Computed values

compound & space group & method & reflectance dip wavelength [nm] & reflectance at the dip minimum [%] \\
\hline
Ba3SnBr2 & Immm & r²SCAN+rVV10 & 610 & 24 \\